Simulation summary

## a Si dangling bond (backed by two O and one Si) near the interface of SiO2 on Si0.75Ge0.25(110) strained to Si, 1.4 Å into the amorphous SiO2 from interface 1, total charge -1, reaction: Si-H → H in one of that atom's back bonds
HISS + transition-state theory with a kT/h prefactor results
remark: one path at one site in one model; the bonds that change differ from those named; the reactants have a lower arrangement; the same calculation in HSE06 missed its lab check
log10(kf/s⁻¹) with zero-point energy correction at 125 °C: 9.3
log10(kf/s⁻¹) with zero-point energy correction at 400 °C: 11.0

## near-interface trivalent carbon defect (C in place of a top-layer Si, bound to three C) in model 4 of the polar-face SiO2/4H-SiC stack, 0.9 Å into the 4H-SiC from interface 1, the Si face, (0001), of 4H-SiC against SiO2, total charge 0, reaction: C-H + NH3 → C-NH2 + H2
HISS + transition-state theory with a kT/h prefactor results
remark: one path at one site in one model; the bonds that change differ from those named; not checked against measurements
log10(kf/s⁻¹) with zero-point energy correction at 125 °C: -34.0
log10(kf/s⁻¹) with zero-point energy correction at 400 °C: -14.6
log10 k_−1 (k_−1 in s⁻¹, reverse step, ZPE-corrected) at 125 °C: -26.6
log10 k_−1 (k_−1 in s⁻¹, reverse step, ZPE-corrected) at 400 °C: -10.2

## dangling bond of O3≡Si• type near the SiO2/Si0.5Ge0.5(001) interface (Si0.5Ge0.5 strained to Si), 3.6 Å into the amorphous SiO2 from interface 2, total charge 0, reaction: Si-H + H2O → Si-OH + H2
RPBE + transition-state theory with a kT/h prefactor results
remark: one path at one site in one model; an end point may not be fully relaxed; not checked against measurements
log10(kf/s⁻¹) with zero-point energy correction at 125 °C: -2.9
log10(kf/s⁻¹) with zero-point energy correction at 400 °C: 3.8

## an O vacancy near the interface of HfO2/SiO2 on Si(110), 0.1 Å into the amorphous HfO2 from interface 2, the first interface of SiO2 with HfO2, total charge +1, reaction: H in the O vacancy → the vacancy + H on a nearby anion
HSE06 + transition-state theory with a kT/h prefactor results
remark: one path at one site in one model; an end point may not be fully relaxed; not checked against measurements
log10(kf/s⁻¹) with zero-point energy correction at 125 °C: -30.6
log10(kf/s⁻¹) with zero-point energy correction at 400 °C: -12.6
log10 k_−1 (k_−1 in s⁻¹, reverse step, ZPE-corrected) at 125 °C: 0.2
log10 k_−1 (k_−1 in s⁻¹, reverse step, ZPE-corrected) at 400 °C: 5.6

## defect-free O site near the interface of GeO2 on the Ge(001) substrate, 0.6 Å into the amorphous GeO2 from interface 1, total charge +1, reaction: H in a bond of the channel → H on the interface's O
HISS + transition-state theory with a kT/h prefactor results
remark: one path at one site in one model; an end point may not be fully relaxed; more than one step, with one saddle converged; the path dips below its start; the reactants have a lower arrangement; not checked against measurements
log10(kf/s⁻¹) with zero-point energy correction at 125 °C: 2.2
log10(kf/s⁻¹) with zero-point energy correction at 400 °C: 6.8

## a regular Si-O bond near the interface of SiO2 on the polar faces of GaN, 1.3 Å into the amorphous SiO2 from interface 1, the Ga face, (0001), of GaN against SiO2, total charge 0, reaction: Si-O + NH3 → Si-NH2 + H-O
HISS + transition-state theory with a kT/h prefactor results
remark: one path at one site in one model; the molecule starts bonded to another atom; not checked against measurements
log10(kf/s⁻¹) with zero-point energy correction at 125 °C: -31.9
log10(kf/s⁻¹) with zero-point energy correction at 400 °C: -13.4

## Si•(Si₂Ge) dangling bond near the HfO2/SiO2/Si0.75Ge0.25(001) interface with the Si0.75Ge0.25 held to the Si in-plane lattice, 0.4 Å into the Si0.75Ge0.25 from interface 1, the upper (001) face of Si0.75Ge0.25 against SiO2, total charge 0, reaction: Si• + NH3 → Si-NH2 + H
HISS + transition-state theory with a kT/h prefactor results
remark: one path at one site in one model; the bonds that change differ from those named; the released atom ends up bonded, not free; not checked against measurements
log10(kf/s⁻¹) with zero-point energy correction at 125 °C: -3.3
log10(kf/s⁻¹) with zero-point energy correction at 400 °C: 3.5

## SiO2 layer on Si(001), Si dangling bond (backed by three Si, a centre of the Pb family) near the interface, 0.9 Å into the Si from interface 1, total charge 0, reaction: Si-H + HF → Si-F + H2
r²SCAN+rVV10 + transition-state theory with a kT/h prefactor results
remark: one path at one site in one model; not checked against measurements
log10(kf/s⁻¹) with zero-point energy correction at 125 °C: -3.5
log10(kf/s⁻¹) with zero-point energy correction at 400 °C: 3.5
log10 k_−1 (k_−1 in s⁻¹, reverse step, ZPE-corrected) at 125 °C: -15.5
log10 k_−1 (k_−1 in s⁻¹, reverse step, ZPE-corrected) at 400 °C: -3.6

## Ga dangling bond (back-bonds to two As and one O) near Al2O3 on In0.5Ga0.5As(001) with a cation-terminated surface, 0.5 Å into the In0.5Ga0.5As from interface 2, the lower cation-terminated (001) face of In0.5Ga0.5As against Al2O3, total charge -1, reaction: Ga-H → bare Ga + H in a nearby bond
r²SCAN + transition-state theory with a kT/h prefactor results
remark: one path at one site in one model; the bonds that change differ from those named; not checked against measurements
log10(kf/s⁻¹) with zero-point energy correction at 125 °C: -2.1
log10(kf/s⁻¹) with zero-point energy correction at 400 °C: 4.2
log10 k_−1 (k_−1 in s⁻¹, reverse step, ZPE-corrected) at 125 °C: 8.7
log10 k_−1 (k_−1 in s⁻¹, reverse step, ZPE-corrected) at 400 °C: 10.6